Simulation summary

Q: What does r2SCAN+D3(BJ) give for the (10-11) surface of BaGa3 in P63/mmc (3.6 Å film) (remark: doubtful: it includes the strain energy of another functional's geometry)?
A: The γ_surf is 0.65 J m⁻².

Task: estimate the DFT-PBEsol result for the (110) Sc4NiCu3 surface in P4/mmm, #123 (thickness t = 9.0 Å).
Answer: γ_surf 1.41 J m⁻²

Q: What does DFT (LDA) give for the (110) CrAl4 surface in I4/m, #87 (thickness t = 9.1 Å) (remark: doubtful: it includes the strain energy of another functional's geometry)?
A: The γ_surf is 1.68 J m⁻².

Q: What does DFT-PBEsol give for the (100) ScAlGe surface in P4/nmm, #129 (thickness t = 11.6 Å)?
A: The γ_surf is 1.32 J m⁻².

Q: What does DFT-PBEsol give for the (110) La2CoPtGe4 surface in Amm2, #38 (thickness t = 4.6 Å)?
A: The γ_surf is 1.33 J m⁻².

Q: What does hybrid DFT (HSE06) give for the (11-20) Hf3N surface in P6_322, #182 (thickness t = 5.5 Å) (remark: doubtful: it includes the strain energy of another functional's geometry)?
A: The γ_surf is 2.74 J m⁻².

Task: estimate the DFT-PBEsol result for the (100) Hf2PdGe2 surface in P4/mbm, #127 (thickness t = 6.5 Å).
Answer: γ_surf 1.95 J m⁻²

Task: estimate the HSE12s result for the (100) BaPd2Sb2 surface in P4/nmm, #129 (thickness t = 9.4 Å) (remark: doubtful: it includes the strain energy of another functional's geometry).
Answer: γ_surf 0.66 J m⁻²

Q: What does PET-OMat-S (machine-learned potential) give for the (110) Ru4CoAl5 surface in P4/mmm, #123 (thickness t = 8.3 Å)?
A: The γ_surf is 2.09 J m⁻².

Q: What does SG4 give for the (001) surface of PtCuAl4 in C2/m (7.0 Å film) (remark: doubtful: it includes the strain energy of another functional's geometry)?
A: The γ_surf is 1.97 J m⁻².

Task: estimate the mBEEF result for the (10-10) surface of Ru2RhAl3 in P-3m1 (14.6 Å film) (remark: doubtful: it includes the strain energy of another functional's geometry).
Answer: γ_surf 2.88 J m⁻²

Q: What does DFT (LDA) give for the (111) L12-ordered AgCu3 surface (thickness t = 6.4 Å) (remark: doubtful: it includes the strain energy of another functional's geometry)?
A: The γ_surf is 1.57 J m⁻².

Task: estimate the SevenNet-l3i5 (machine-learned potential) result for the (101) Ba3Ti2O6 surface in I4/mmm, #139 (thickness t = 7.8 Å).
Answer: γ_surf 0.55 J m⁻²

Task: estimate the DFT-PBEsol result for the (001) pseudobrookite Sc2TiO5 surface (thickness t = 10.0 Å).
Answer: γ_surf 0.95 J m⁻²

Q: What does PET-OMAD-S (machine-learned potential) give for the (101) Sc4ZrRu5 surface in P4/mmm, #123 (thickness t = 12.5 Å)?
A: The γ_surf is 2.36 J m⁻².

Q: What does r2SCAN+rVV10 give for the (100) BaIrNiAs2 surface in I-4m2, #119 (thickness t = 6.0 Å)?
A: The γ_surf is 0.99 J m⁻².

Task: estimate the PET-OMat-S (machine-learned potential) result for the (11-20) surface of MgPbS2 in R-3m (9.7 Å film).
Answer: γ_surf 0.53 J m⁻²

Task: estimate the PET-MAD-S 1.6 (machine-learned potential) result for the (11-20) Zr2BTe surface in P6_3/mmc, #194 (thickness t = 3.6 Å).
Answer: γ_surf 1.48 J m⁻²

Q: What does hybrid DFT (HSE06) give for the (100) Mn3Al2B2 surface in Cmmm, #65 (thickness t = 4.3 Å) (remark: doubtful: it includes the strain energy of another functional's geometry)?
A: The γ_surf is 1.50 J m⁻².

Q: What does DFT (r2SCAN) give for a (100) slab of GeSe (germanium selenide) in Imm2, #44 (thickness t = 11.3 Å)?
A: The γ_surf is 0.36 J m⁻².

Q: What does DFT (r2SCAN) give for the (001) TaNi4P2 surface in P4_2/mnm, #136 (thickness t = 8.7 Å)?
A: The γ_surf is 2.17 J m⁻².

Task: estimate the DFT (LDA) result for the (110) Sc2FeIn surface in P4/mmm, #123 (thickness t = 9.0 Å) (remark: doubtful: it includes the strain energy of another functional's geometry).
Answer: γ_surf 1.71 J m⁻²

Task: estimate the DFT-PBEsol result for the (110) PbBiO2Cl surface in Cmcm, #63 (thickness t = 10.2 Å).
Answer: γ_surf 0.43 J m⁻²

Q: What does hybrid DFT (HSE06) give for a (11-20) slab of ZnTe (zinc telluride) in P6_422, #181 (thickness t = 9.2 Å)?
A: The γ_surf is 0.35 J m⁻².
Measurements on ZnTe (F-43m) find a surface energy of 0.56 J/m² ((110) face, fracture energy, fracture experiments).

Q: What does AM05 give for the (11-20) MgSc2Au4In surface in R-3m, #166 (thickness t = 11.7 Å) (remark: doubtful: it includes the strain energy of another functional's geometry)?
A: The γ_surf is 1.28 J m⁻².

Task: estimate the MACE-MPA-0 (machine-learned potential) result for the (010) RhAsS surface in Pmn2_1, #31 (thickness t = 9.4 Å).
Answer: γ_surf 1.64 J m⁻²

Q: What does r2SCAN+D3(BJ) give for the (100) ordered GaP0.8Sb0.2 surface in I-4, #82 (thickness t = 17.6 Å) (remark: doubtful: it includes the strain energy of another functional's geometry)?
A: The γ_surf is 1.29 J m⁻².

Q: What does DFT (LDA) give for the (11-20) surface of CdHg3S2Te2 in R3m (8.7 Å film) (remark: doubtful: it includes the strain energy of another functional's geometry)?
A: The γ_surf is 0.23 J m⁻².

Task: estimate the PET-OMAD-S (machine-learned potential) result for the (10-10) Ti3Nb3Ge2Si surface in P-62m, #189 (thickness t = 17.7 Å).
Answer: γ_surf 2.26 J m⁻²

Task: estimate the HSE12+SOC result for the (010) MgOsO4 surface in Cmmm, #65 (thickness t = 13.0 Å) (remark: doubtful: it includes the strain energy of another functional's geometry).
Answer: γ_surf 0.72 J m⁻²

Task: estimate the hybrid DFT (HSE06) result for the (010) MgSnZn2O4 surface in Cm, #8 (thickness t = 5.0 Å) (remark: doubtful: it includes the strain energy of another functional's geometry).
Answer: γ_surf 0.50 J m⁻²

Task: estimate the DFT-PBEsol result for the (100) beta-tungsten monoboride surface in Cmcm, #63 (thickness t = 6.3 Å).
Answer: γ_surf 4.06 J m⁻²